Computed values

DFT-r2SCAN gives an In atom (neighbours O at 2.10, 2.15, 2.18, 2.27 and 2.33 Å; nearest metal Ga at 2.92 Å; 2.03 Å from the defect) at an O vacancy (charge +1; the missing O was bonded to 2 In and 1 Zn; nearest metals In at 2.0 Å, In at 2.0 Å, Zn at 2.2 Å, Zn at 3.1 Å and Ga at 3.1 Å) in low-density a-InGaZnO4 (ρ = 5.24 g/cm³) (remark: a learned potential made the glass; this form is never the stable one in HSE06) a site-projected s spin magnetisation (PAW sphere) of 0.032 electrons, an α minus β p-electron population in the atom's PAW sphere of 0.028 electrons and an atomic d spin population ρd within the PAW radius of 0.006 electrons. LAK on r2SCAN geometries predicts that a Zn atom (neighbours O at 1.91, 1.98, 2.00 and 2.09 Å; nearest metal Ga at 2.76 Å; 3.48 Å from the defect) at interstitial H (charge 0; as H on metal; nearest metals Zn at 1.8 Å, Zn at 1.8 Å, Ga at 2.4 Å, Ga at 2.7 Å and Zn at 3.0 Å) in amorphous indium gallium zinc oxide with an atomic ratio of In:Ga:Zn = 1:3:6 (remark: a learned potential made the glass; the structure isn't a minimum in HSE06; this form is never the stable one in HSE06) has a site-projected s spin magnetisation (PAW sphere) of -0.002 electrons, an α minus β p-electron population in the atom's PAW sphere of -0.001 electrons and an atomic d spin population ρd within the PAW radius of 0.004 electrons. HSE06 on r2SCAN geometries predicts that a Ga atom (neighbours O at 1.85, 1.87 and 1.91 Å; nearest metal Ga at 2.93 Å; 1.68 Å from the defect) with the most spin in its sphere at an O vacancy (charge +1; the missing O was bonded to 3 Ga; nearest metals Ga at 1.7 Å, Ga at 2.1 Å, Ga at 2.4 Å, Ga at 2.6 Å and Ga at 3.3 Å) in Ga2O3 in the amorphous state (remark: a learned potential made the glass; this form is never the stable one in HSE06) has a site-projected s spin magnetisation (PAW sphere) of 0.153 electrons, an α minus β p-electron population in the atom's PAW sphere of 0.129 electrons and an atomic d spin population ρd within the PAW radius of 0.007 electrons. DFT-r2SCAN predicts that an O atom (neighbours Ga at 1.85 Å (which has 3 O), Zn at 1.95 Å (4 O), Zn at 1.95 Å (3 O); 2.36 Å from the defect) at an O vacancy holding one H (charge 0; as H on metal; the missing O was bonded to 1 Ga and 3 Zn; nearest metals Ga at 1.7 Å, Zn at 2.0 Å, Zn at 2.0 Å, Zn at 2.2 Å and Zn at 3.1 Å) in amorphous gallium zinc oxide with an atomic Ga:Zn ratio of 1:5 (remark: a learned potential made the glass; this form is never the stable one in HSE06) has a site-projected s spin magnetisation (PAW sphere) of 0.004 electrons and an α minus β p-electron population in the atom's PAW sphere of 0.044 electrons.